Calculated properties

With DFT (r2SCAN), we obtain for orthorhombic HgZn2Te3 (010) in Imm2 a surface energy per unit area of 0.24 J/m^2.